| Compound | Symmetry | Case | Theory | WF [eV] |
|---|---|---|---|---|
| orthorhombic AgCu2Sn(100) surface | Pmn21, no. 31 | 8.9 Å slab | DFT (r2SCAN) | 4.55 |